Computed values

Q: What does r2SCAN give for GaZr$_3$CN [#164]?
A: The nearest neighbours (Zr–C) is 2.25 Å, the nearest neighbours (Zr–N) is 2.29 Å and the nearest neighbours (Zr–Ga) is 2.92 Å.